DFT results

When cubic AlCr₅S₈ [F4̄3m] is calculated with r2SCAN + spin-orbit coupling, the spin magnetisation is 0.78 T.